DFT results

Formula, Symmetry, Case, Functional, Remark, Magnetic moment [μB per atom]
trigonal Nb3CrAl2C2(11-20) surface, "P3m1, trigonal", 6.1-Å-thick slab, GGA-PBEsol, -, 0.14
Fe2Ge, -, "(110) film, about 11 Å thick", HSE, -, 1.88
RuRhCoAl3, P3m1, "(11-20) surface, 4.1 Å film", r²SCAN+rVV10, -, 0.34
inverse Heusler Fe2CoSi(110) surface, "F-43m, cubic", 7.8-Å-thick slab, r²SCAN, -, 1.55
MnIr5, -, "thin (010)-oriented layer, slab thickness of about 11 Å", r²SCAN, -, 0.42
tetragonal Fe7Ir, "I4/mmm, tetragonal", -, PBEsol+SOC, -, 2.27
orthorhombic Hf2Ti2Mn3Ir, "Pmmm, orthorhombic", -, vdW-DF-cx, -, 0.13
rhombohedral Li2MgCoF6, "R3, rhombohedral", -, GGA-PBEsol, -, 0.30
monoclinic Mn2Ni4Zn3(110) surface, "C2/m, monoclinic", 9.9-Å-thick slab, HSE, -, 1.14
tetragonal Fe4CoPt3, "I4/mmm, tetragonal", -, r²SCAN, -, 1.93
monoclinic Fe3Si4(010) surface, "C2/m, monoclinic", 5.4-Å-thick slab, MS1, doubtful, 0.76
Ni5Ge, -, "thin (100)-oriented layer, ca. 11 Å thick, outermost nickel exchanged for platinum", r²SCAN, -, 0.32
Sr3Co2O4Cl2, -, "thin (101)-oriented layer, ca. 8 Å thick, outermost cobalt exchanged for iron", GGA-PBEsol, -, 0.51
orthorhombic Fe2Pd6Cu, "Fmmm, orthorhombic", -, optB88-vdW, -, 0.90
PtNi2, -, "thin (010)-oriented layer, ca. 11 Å thick, outermost nickel exchanged for iron", r²SCAN, -, 1.07
hexagonal RuCo2Ni(11-20) surface, "P-6m2, hexagonal", 6.4-Å-thick slab, r²SCAN, -, 1.41